First-principles data

r2SCAN+U run on K2CrOF5 (Cmcm, No. 63) (remark: the magnetic order is undecided) finished: total magnetic moment per atom = 0.00 Bohr magnetons per atom
r2SCANh run on BaGe2Se2S3 (C2, No. 5) finished: total magnetic moment per atom = 0.00 Bohr magnetons per atom
hybrid DFT (HSE06) run on Ba3Dy4O9 (R32, No. 155) (remark: 4f moments left out) finished: total magnetic moment per atom = 0.00 Bohr magnetons per atom
r2SCAN+rVV10 run on NaBiP2S6 (R3, No. 146) finished: total magnetic moment per atom = 0.00 Bohr magnetons per atom